Simulation summary

β-Si3N4(0001) with 6.0 NH2 and 6.0 NH per nm², band of the antisymmetric N-H stretch of NH2 bonded to Hf (one mode per cell) at the reacting site after the step N-HfCl3* + NH3 → N-HfCl2(NH2)* + HCl (earlier: HfCl4 binds at N-H and loses Cl as HCl), 1.5 nm² cell
functional: r2SCAN+rVV10
remark: such values missed their lab check in r2SCAN+rVV10; the product may have lower forms
ν̃_harm: 3524 cm-1
ν_anh (Morse estimate): 3365 cm-1
harmonic band position after H → D exchange: 2592 cm-1

gaseous SiH3CH2CHCH2, 10 Pa in 100 Pa N2
functional: unimolecular rate theory on PBE0-D3(BJ)
remark: the same calculation in ωB97M-V missed its lab check on main-group rates; faster routes may be missing
log10(k_max / s⁻¹) for total one-step unimolecular decomposition at 100 °C, with k_max an upper bound: -21.8
log10(k_max / s⁻¹) for total one-step unimolecular decomposition at 200 °C, with k_max an upper bound: -13.4
log10(k_max / s⁻¹) for total one-step unimolecular decomposition at 300 °C, with k_max an upper bound: -7.9
log10(k_max / s⁻¹) for total one-step unimolecular decomposition at 400 °C, with k_max an upper bound: -4.1
lower bound on the temperature at which the total one-step unimolecular decomposition rate reaches 0.01 s⁻¹: 470 °C

gas-phase reaction Mg(NEt2)2 → Mg(NEt2) + NEt2
functional: a collision-limit estimate on ωB97M-V//PBE0-D3(BJ)
remark: not checked against measurements
upper bound on log10(k∞/s⁻¹) at 200 °C: -14.4
upper bound on log10(k∞/s⁻¹) at 300 °C: -8.5
upper bound on log10(k∞/s⁻¹) at 400 °C: -4.3

one Ti atom occupying the Si lattice site 2.6 Å below the Si/Ti-terminated (0001) face of Ti5Si3
functional: rev-vdW-DF2
remark: this method missed its lab check on pure metals
E_sub (Ti replacing Si, solid Ti and Si as references): 2.68 eV
energy of segregation from the corresponding site 5.1 Å deep to this site (negative if favorable): -0.32 eV

gas-phase dissociative electron attachment e⁻ + Si(OMe)3(OiPr) → Si(OMe)3 + OiPr⁻
functional: B2GP-PLYP-D3(BJ)//ωB97X-D3(BJ)
remark: not checked against measurements
Eth (thermochemical, 0 K): 3.64 eV

hydrogen-terminated 4H-SiC(0001) surface, reaction NH2(g) + H* → NH3(g) (abstraction by a radical) at a surface Si atom, lateral cell size 0.98 nm²
functional: HSE06-D3(BJ)//r2SCAN+rVV10 with a ωB97M-V cluster correction
remark: r2SCAN+rVV10 missed its lab check on barriers
Ea (from the adsorbed state): 0.14 eV
saddle-point energy relative to the reactant asymptote: 0.03 eV
activation barrier for the reverse reaction, starting from the adsorbed products: 0.91 eV
overall barrier Eb (biggest climb from any state to a downstream state, up to and including desorption): 0.14 eV

OH/H-terminated Si(100)-(2×1) (one of each per dimer, all OH on the same side of the dimer row), aniline adsorbed, slab cell with a surface area of 1.18 nm²
functional: transition-state theory on rev-vdW-DF2//r2SCAN+rVV10
remark: not checked against measurements
activation energy for molecular desorption from the Arrhenius equation at 250 °C: 0.66 eV
decadic logarithm of the molecular desorption rate constant in s⁻¹ at 150 °C: 9.9
decadic logarithm of the molecular desorption rate constant in s⁻¹ at 250 °C: 11.5
decadic logarithm of the molecular desorption rate constant in s⁻¹ at 350 °C: 12.5
decadic logarithm of the molecular desorption rate constant in s⁻¹ at 450 °C: 13.2

W(110) (clean surface), reaction imidazole → N2C3H3* + H* (by N-H scission), slab cell with a surface area of 1.13 nm²
functional: optB88-vdW//r2SCAN+rVV10
remark: r2SCAN+rVV10 missed its lab check on barriers
Ea from the adsorbed state: 1.19 eV
ΔE‡ relative to the separated reactants: -1.13 eV

Ru(0001) surface with a 1/4 ML p(2×2) oxygen adlayer in hcp hollow sites, surface Ru atom (bonded to 9 Ru, and to S of the adsorbate; 1.2 Å below the adsorbate-free surface's top heavy atom; one of 2 alike) beside the adsorbed product of the step H2S → SH* + H* (H2S dissociates at a bond to H), adsorption density 0.99 nm⁻²
functional: RPBE ΔSCF on r2SCAN+rVV10 geometries
remark: the product may have lower forms
BE(Ru 3d5/2) relative to the Fermi edge with single-line experimental calibration: 279.70 eV
ΔEB(Ru 3d5/2) relative to the substrate line: -0.29 eV

C2H6 adsorbed on bare Rh(111), coverage 1.01 per nm², intact
functional: r2SCAN+rVV10
remark: this method missed its lab check
adsorption energy (negative if bound): -0.40 eV

amorphous SiO2 with 4.1 OH per 100 Å² of surface, tricarbonyl(trimethylenemethane)ruthenium adsorbed on a full inhibitor layer of (dimethylamino)trimethylsilane (bound by SiMe3(NMe2) + H* → SiC3H9* + C2H7N; 2.8 per nm²), slab cell with a surface area of 1.45 nm²
functional: transition-state theory on optB88-vdW//r2SCAN+rVV10
remark: not checked against measurements; one patch of a glass that a learned potential made; the slab has a lower form; with estimated vibrations
decadic logarithm of the molecular desorption rate constant in s⁻¹ at 150 °C: 10.3
decadic logarithm of the molecular desorption rate constant in s⁻¹ at 250 °C: 11.7
decadic logarithm of the molecular desorption rate constant in s⁻¹ at 350 °C: 12.6

gas-phase dissociation GeMeF⁺ → GeMe + F⁺
functional: ωB97M-V//ωB97X-D3(BJ)
remark: not checked against measurements
0 K dissociation energy: 13.86 eV

lone Rh atom on free-standing graphene with a divacancy edge-decorated by one H per rim atom (4 rim atoms)
functional: RPBE on r2SCAN+rVV10 geometries
remark: not checked against measurements; a trap on the path costs more to leave; leaving the opening costs more
out-of-plane migration barrier through the layer from the landing site: 0.32 eV

surface-bound CH3CHCH2 on silicon-terminated NiSi2(111)
functional: detailed balance with unit sticking on r2SCAN+rVV10//rev-vdW-DF2
remark: the same calculation in rev-vdW-DF2 missed its lab check on binding energies
log10 of the desorption rate constant in s⁻¹ at 200 °C: 5.5
log10 of the desorption rate constant in s⁻¹ at 300 °C: 7.6
log10 of the desorption rate constant in s⁻¹ at 400 °C: 9.1

amorphous InGaZnO4 of low density (4.75 g/cm³), Zn atom (bonded to 4 O at 1.91 to 2.01 Å), defect-free, quenched sample 7
functional: HSE06 on r2SCAN geometries
remark: such values missed their lab check; a learned potential made the glass
⁶⁷Zn NQCC (C_Q): 16.3 MHz

amorphous In-Ga-Zn oxide (In:Ga:Zn = 1:3:6), O atom (bonded to 1 Ga and 3 Zn; 2.46 Å from the defect) at an O vacancy (charge 0; the missing O was bonded to 1 Ga and 2 Zn; nearest metals Ga at 1.5 Å, Zn at 1.6 Å, Zn at 2.6 Å, Ga at 2.9 Å and Zn at 3.7 Å)
functional: HSE06 on r2SCAN geometries
remark: such values missed their lab check; a learned potential made the glass; includes a lasting rearrangement of the glass
C_Q(¹⁷O): 1.22 MHz